First-principles data

Task: estimate the PBE+D3(BJ) result for a sheet of GeSSe (+2% in-plane biaxial strain).
Answer: theoretical direct gap E_g,dir 0.738 eV